Simulation summary

compound, space group, case, theory, K0 [GPa]
B₂NiSc, Pnma, -, DFT (r2SCAN), 194
Cu₂S₃SeSnZn, P1, -, DFT (r2SCAN), 74
AgCuGa₂Se₂Te₂, C2, -, r²SCAN+rVV10, 59
UNbC2, R-3m, -, DFT-PBEsol, 253
(NH4)2NaAlF6, Fm-3m, -, DFT (r2SCAN), 46
Bi₂BrO₄Tm, P4/mmm, -, DFT (r2SCAN), 77
Fe₂V₄O₁₃ (iron tetrapolyvanadate), P2₁/c, -, r²SCAN+U, 43
Ti3C2Sb, P63/mmc, -, DFT-PBEsol, 174
Ga4SbP3, I-42m, -, r²SCAN+rVV10, 79
AlB₄CrMn₂, Pmmm, non-spin-polarized, DFT (r2SCAN), 269
Mo₃N₂, R3̄m, -, DFT-PBEsol, 347
S₄Sc₂Zn thiospinel, -, -, r²SCAN+rVV10, 85